Relaxed structures from a DFT study of the reaction O-H* + GeF4 → O-GeF3* + HF (first ligand exchange) on α-cristobalite SiO2(101) with 4.9 single silanols per nm²

They can include metastable forms, forms that only their symmetry keeps from distorting, and reference structures, such as a clean host or a free molecule. Many lattices were held, and may come from another functional. Learned potentials proposed many of the starting structures, and made any amorphous part.

A slab (3 F, 1 Ge, 15 H, 64 O and 32 Si atoms), relaxed in r2SCAN+rVV10 with the first 40 atoms held:
115
Lattice="12.8567 0 0 -2.0524 12.6918 0 0 0 25" pbc="T T F"
H 7.08 2.814 6
H 3.353 5.987 6
H -0.375 9.16 6
H 8.755 12.333 6
H 1.73 0.184 6.474
H 10.859 3.357 6.474
H 7.132 6.53 6.474
H 3.405 9.703 6.474
O 5.86 1.102 7.332
O 2.133 4.275 7.332
O 11.262 7.448 7.332
O 7.535 10.621 7.332
Si 6.589 2.542 7.355
Si 2.862 5.715 7.355
Si -0.866 8.888 7.355
Si 8.264 12.061 7.355
Si 2.254 0.295 7.843
O 9.267 0.518 7.774
Si 11.383 3.467 7.843
O 5.539 3.691 7.774
Si 7.656 6.64 7.843
O 1.812 6.864 7.774
Si 3.929 9.813 7.843
O 10.941 10.037 7.774
O 0 2.816 7.898
O 9.129 5.989 7.898
O 5.402 9.162 7.898
O 1.675 12.335 7.898
Si 5.232 0.017 8.345
O 2.383 1.84 8.29
Si 1.505 3.19 8.345
O 11.512 5.013 8.29
Si 10.634 6.363 8.345
O 7.785 8.186 8.29
Si 6.907 9.536 8.345
O 4.058 11.358 8.29
O 7.806 2.577 8.414
O 4.078 5.75 8.414
O 0.351 8.923 8.414
O 9.481 12.096 8.414
Si 9.104 1.72 8.85
Si 10.776 11.239 8.849
O 10.409 2.672 8.865
Si 5.381 4.894 8.851
O 6.682 5.85 8.865
Si 1.651 8.066 8.855
O 2.954 9.021 8.867
O -0.772 12.188 8.869
O 5.252 0.632 9.839
O 1.541 3.801 9.838
O 10.675 7.01 9.82
O 6.935 10.184 9.82
O 8.88 1.148 10.34
O 10.544 10.664 10.343
O 5.202 4.328 10.353
O 1.456 7.504 10.359
O 9.253 5.304 11.21
O 5.474 8.505 11.206
Si 4.612 0.394 11.3
O 0.08 2.135 11.26
Si 0.886 3.54 11.287
Si 10.013 6.733 11.26
Si 6.262 9.922 11.258
O 1.742 11.679 11.27
O 3.607 1.612 11.641
O -0.124 4.758 11.616
O 8.974 7.92 11.602
O 5.244 11.12 11.608
Si 9.392 1.333 11.865
Si 5.7 4.546 11.88
Si 1.934 7.69 11.897
Si 11.026 10.838 11.875
O 10.859 0.683 12.028
O 7.172 3.932 12.119
O 3.415 7.095 12.12
O -0.355 10.201 12.059
O 9.544 2.894 12.261
O 5.806 6.111 12.266
O 2.026 9.255 12.309
Si 1.172 10.617 12.344
O -1.684 12.391 12.301
O 5.768 0.381 12.427
Si 12.385 1.082 12.366
O 2.04 3.541 12.421
Si 8.725 4.281 12.361
O 11.173 6.754 12.386
Si 4.96 7.483 12.36
O 7.424 9.914 12.382
Si 8.731 9.039 12.749
O 8.35 0.572 12.83
Si 3.402 2.746 12.783
O 4.656 3.766 12.835
Si -0.369 5.883 12.755
O 0.9 6.884 12.844
O 10.005 10.037 12.839
Si 5.056 12.228 12.784
O 12.553 1.786 13.822
O 8.953 4.986 13.814
O 5.158 8.198 13.812
O 1.363 11.327 13.799
O 3.179 2.059 14.238
H 9.855 4.932 14.165
O -0.73 5.164 14.17
H 6.059 8.189 14.168
O 8.379 8.313 14.162
H 4.845 10.553 14.245
O 4.896 11.516 14.225
H -0.33 4.302 14.342
H 8.712 7.417 14.295
H 0.205 1.293 14.478
H 3.933 1.971 14.828
Ge 0.745 11.732 15.331
F -0.788 12.493 15.272
F 3.869 0.077 16.148
F 0.533 10.356 16.303

A slab (3 F, 1 Ge, 15 H, 64 O and 32 Si atoms), relaxed in r2SCAN+rVV10 with the first 40 atoms held:
115
Lattice="12.8567 0 0 -2.0524 12.6918 0 0 0 25" pbc="T T F"
H 7.08 2.814 6
H 3.353 5.987 6
H -0.375 9.16 6
H 8.755 12.333 6
H 1.73 0.184 6.474
H 10.859 3.357 6.474
H 7.132 6.53 6.474
H 3.405 9.703 6.474
O 5.86 1.102 7.332
O 2.133 4.275 7.332
O 11.262 7.448 7.332
O 7.535 10.621 7.332
Si 6.589 2.542 7.355
Si 2.862 5.715 7.355
Si -0.866 8.888 7.355
Si 8.264 12.061 7.355
Si 2.254 0.295 7.843
O 9.267 0.518 7.774
Si 11.383 3.467 7.843
O 5.539 3.691 7.774
Si 7.656 6.64 7.843
O 1.812 6.864 7.774
Si 3.929 9.813 7.843
O 10.941 10.037 7.774
O 0 2.816 7.898
O 9.129 5.989 7.898
O 5.402 9.162 7.898
O 1.675 12.335 7.898
Si 5.232 0.017 8.345
O 2.383 1.84 8.29
Si 1.505 3.19 8.345
O 11.512 5.013 8.29
Si 10.634 6.363 8.345
O 7.785 8.186 8.29
Si 6.907 9.536 8.345
O 4.058 11.358 8.29
O 7.806 2.577 8.414
O 4.078 5.75 8.414
O 0.351 8.923 8.414
O 9.481 12.096 8.414
Si 9.108 1.721 8.849
O 10.409 2.676 8.865
Si 5.379 4.892 8.851
O 6.68 5.849 8.865
Si 1.651 8.065 8.856
O 2.954 9.021 8.866
Si 10.777 11.239 8.85
O -0.772 12.189 8.868
O 5.256 0.645 9.832
O 1.534 3.823 9.829
O 10.667 7.016 9.817
O 6.908 10.17 9.83
O 8.927 1.147 10.349
O 5.197 4.296 10.343
O 10.54 10.677 10.345
O 1.454 7.494 10.355
O 0.106 2.127 11.235
O 9.205 5.343 11.206
Si 4.589 0.404 11.277
Si 0.868 3.558 11.27
Si 9.992 6.759 11.254
O 5.468 8.53 11.295
Si 6.266 9.935 11.291
O 1.748 11.681 11.262
O 3.575 1.614 11.615
O -0.16 4.755 11.61
O 8.972 7.961 11.593
O 5.266 11.16 11.637
Si 9.425 1.376 11.873
Si 5.689 4.523 11.871
Si 1.937 7.68 11.893
Si 11.057 10.842 11.869
O -0.328 10.203 12.013
O 10.884 0.734 12.12
O 7.161 3.908 12.119
O 3.407 7.059 12.109
O 9.559 2.941 12.243
O 5.801 6.089 12.225
O 2.05 9.244 12.291
O -1.648 12.4 12.293
O 5.75 0.429 12.409
Si 12.433 1.096 12.377
O 2.022 3.571 12.407
Si 8.704 4.308 12.355
O 11.152 6.764 12.379
Si 4.945 7.452 12.399
O 7.447 9.96 12.394
Si 1.197 10.606 12.354
Si -0.391 5.893 12.745
Si 5.052 12.307 12.75
O 8.356 0.627 12.829
Si 3.368 2.75 12.758
O 4.643 3.738 12.829
O 0.886 6.88 12.83
Si 8.749 9.072 12.755
O 10.031 10.059 12.842
O -0.218 1.794 13.837
O 8.926 5.005 13.812
O 1.4 11.227 13.846
O 5.103 8.05 13.892
H 0.934 12.042 14.061
H 0.672 1.75 14.212
O 3.05 2.045 14.191
H 9.83 4.964 14.16
O -0.762 5.182 14.162
H 5.998 8.192 14.226
O 8.408 8.341 14.165
O 4.874 11.591 14.201
H -0.375 4.317 14.343
H 8.718 7.436 14.29
H 3.779 1.695 14.719
F 4.875 0.368 15.554
Ge 3.937 11.748 15.622
F 3.128 10.334 16.069
F 4.959 12.146 16.921

A slab (3 F, 1 Ge, 15 H, 64 O and 32 Si atoms), relaxed in r2SCAN+rVV10 with the first 40 atoms held:
115
Lattice="12.8567 0 0 -2.0524 12.6918 0 0 0 25" pbc="T T F"
H 7.08 2.814 6
H 3.353 5.987 6
H -0.375 9.16 6
H 8.755 12.333 6
H 1.73 0.184 6.474
H 10.859 3.357 6.474
H 7.132 6.53 6.474
H 3.405 9.703 6.474
O 5.86 1.102 7.332
O 2.133 4.275 7.332
O 11.262 7.448 7.332
O 7.535 10.621 7.332
Si 6.589 2.542 7.355
Si 2.862 5.715 7.355
Si -0.866 8.888 7.355
Si 8.264 12.061 7.355
Si 2.254 0.294 7.843
O 9.266 0.518 7.774
Si 11.383 3.467 7.843
O 5.539 3.691 7.774
Si 7.656 6.64 7.843
O 1.812 6.864 7.774
Si 3.929 9.813 7.843
O 10.942 10.037 7.774
O 0 2.816 7.898
O 9.129 5.989 7.898
O 5.402 9.162 7.898
O 1.675 12.335 7.898
Si 5.232 0.017 8.345
O 2.383 1.84 8.29
Si 1.505 3.19 8.345
O 11.512 5.013 8.29
Si 10.634 6.363 8.345
O 7.785 8.186 8.29
Si 6.907 9.536 8.345
O 4.058 11.358 8.29
O 7.806 2.577 8.414
O 4.078 5.75 8.414
O 0.351 8.923 8.414
O 9.48 12.096 8.414
Si 9.109 1.721 8.85
O 10.409 2.678 8.865
Si 5.379 4.892 8.853
O 6.679 5.85 8.865
Si 1.65 8.064 8.853
O 2.953 9.022 8.868
Si 10.777 11.237 8.851
O -0.772 12.189 8.868
O 5.241 0.639 9.838
O 1.534 3.839 9.819
O 10.67 7.02 9.816
O 6.907 10.173 9.83
O 5.199 4.3 10.346
O 1.452 7.482 10.347
O 10.55 10.658 10.341
O 8.944 1.149 10.352
O 0.128 2.143 11.238
O 9.195 5.361 11.205
Si 4.591 0.429 11.298
Si 0.874 3.581 11.264
Si 9.99 6.771 11.251
O 5.461 8.547 11.301
Si 6.27 9.946 11.293
O 1.749 11.707 11.318
O 3.591 1.647 11.638
O -0.171 4.769 11.596
O 8.975 7.978 11.587
O 5.276 11.175 11.646
Si 9.449 1.394 11.873
Si 5.69 4.535 11.874
Si 1.938 7.67 11.882
Si 11.067 10.841 11.864
O -0.322 10.189 12.027
O 10.908 0.764 12.138
O 7.161 3.915 12.124
O 3.409 7.053 12.103
O 9.567 2.962 12.23
O 5.813 6.105 12.213
O 2.049 9.234 12.277
O -1.639 12.402 12.252
O 5.774 0.457 12.408
Si 12.466 1.104 12.379
O 2.035 3.635 12.387
Si 8.703 4.321 12.353
O 11.148 6.772 12.382
Si 4.944 7.457 12.395
O 7.451 9.97 12.395
Si 1.201 10.603 12.366
Si -0.395 5.898 12.739
Si 5.073 12.335 12.745
O 8.381 0.646 12.832
Si 3.359 2.789 12.772
O 4.643 3.77 12.841
O 0.885 6.882 12.829
Si 8.755 9.083 12.754
O 10.037 10.068 12.844
O -0.146 1.775 13.842
O 8.93 5.014 13.812
O 1.39 11.287 13.833
O 5.092 8.049 13.894
H 0.764 1.739 14.175
O 2.988 2.131 14.207
H 9.835 4.967 14.155
O -0.764 5.191 14.159
H 5.986 8.197 14.226
O 8.414 8.35 14.163
O 4.9 11.628 14.211
H 8.719 7.442 14.281
H -0.334 4.355 14.371
H 3.625 1.545 14.636
H 1.344 10.713 14.605
F 5.051 0.627 15.528
Ge 3.979 11.913 15.618
F 2.957 10.611 16.026
F 4.996 12.14 16.956

A slab (3 F, 1 Ge, 15 H, 64 O and 32 Si atoms), relaxed in r2SCAN+rVV10 with the first 40 atoms held:
115
Lattice="12.8567 0 0 -2.0524 12.6918 0 0 0 25" pbc="T T F"
H 7.08 2.814 6
H 3.353 5.987 6
H -0.375 9.16 6
H 8.755 12.333 6
H 1.73 0.184 6.474
H 10.859 3.357 6.474
H 7.132 6.53 6.474
H 3.405 9.703 6.474
O 5.86 1.102 7.332
O 2.133 4.275 7.332
O 11.262 7.448 7.332
O 7.535 10.621 7.332
Si 6.589 2.542 7.355
Si 2.862 5.715 7.355
Si -0.866 8.888 7.355
Si 8.264 12.061 7.355
Si 2.254 0.294 7.843
O 9.266 0.518 7.774
Si 11.383 3.467 7.843
O 5.539 3.691 7.774
Si 7.656 6.64 7.843
O 1.812 6.864 7.774
Si 3.929 9.813 7.843
O 10.942 10.037 7.774
O 0 2.816 7.898
O 9.129 5.989 7.898
O 5.402 9.162 7.898
O 1.675 12.335 7.898
Si 5.232 0.017 8.345
O 2.383 1.84 8.29
Si 1.505 3.19 8.345
O 11.512 5.013 8.29
Si 10.634 6.363 8.345
O 7.785 8.186 8.29
Si 6.907 9.536 8.345
O 4.058 11.358 8.29
O 7.806 2.577 8.414
O 4.078 5.75 8.414
O 0.351 8.923 8.414
O 9.48 12.096 8.414
Si 9.109 1.722 8.85
O 10.41 2.678 8.865
Si 5.379 4.892 8.853
O 6.679 5.85 8.865
Si 1.65 8.064 8.853
O 2.953 9.022 8.868
Si 10.778 11.237 8.851
O -0.772 12.189 8.868
O 5.238 0.639 9.838
O 1.535 3.841 9.819
O 10.672 7.02 9.815
O 6.908 10.172 9.83
O 5.198 4.3 10.345
O 1.451 7.48 10.346
O 10.553 10.66 10.342
O 8.943 1.154 10.355
O 0.13 2.144 11.236
O 9.193 5.365 11.204
Si 9.99 6.774 11.25
Si 4.59 0.433 11.299
Si 0.873 3.584 11.262
O 5.453 8.554 11.302
Si 6.268 9.949 11.293
O 1.747 11.712 11.328
O 3.592 1.653 11.638
O -0.173 4.77 11.592
O 8.976 7.982 11.582
O 5.28 11.184 11.64
Si 9.449 1.401 11.875
Si 5.689 4.539 11.872
Si 1.936 7.669 11.88
Si 11.065 10.844 11.867
O -0.324 10.194 12.036
O 10.907 0.77 12.138
O 7.159 3.92 12.125
O 3.407 7.053 12.103
O 9.566 2.968 12.236
O 5.813 6.111 12.207
O 2.047 9.234 12.272
O -1.643 12.405 12.256
O 5.776 0.464 12.406
Si 12.465 1.109 12.379
O 2.033 3.639 12.386
Si 8.7 4.327 12.354
O 11.146 6.774 12.381
Si 4.941 7.46 12.393
O 7.448 9.969 12.397
Si 1.201 10.604 12.373
Si -0.398 5.898 12.737
Si 5.075 12.341 12.742
O 8.382 0.652 12.835
Si 3.358 2.795 12.772
O 4.641 3.777 12.841
O 0.883 6.883 12.828
Si 8.753 9.083 12.753
O 10.033 10.071 12.845
O -0.147 1.786 13.839
O 8.925 5.025 13.811
O 1.398 11.279 13.843
O 5.089 8.049 13.894
H 0.763 1.748 14.173
O 2.986 2.136 14.207
H 9.829 4.974 14.158
O -0.765 5.185 14.155
H 5.984 8.199 14.224
O 8.416 8.343 14.16
O 4.898 11.626 14.203
H 8.709 7.43 14.266
H -0.349 4.338 14.353
H 3.626 1.553 14.637
H 1.343 10.702 14.612
F 5.051 0.637 15.51
Ge 3.988 11.93 15.613
F 2.98 10.628 16.053
F 5.014 12.19 16.94
